First-principles data

Q: What does PET-OMat-S (machine-learned potential) give for Sn2SbI [P3m1]?
A: The formation enthalpy is -0.17 eV atom⁻¹.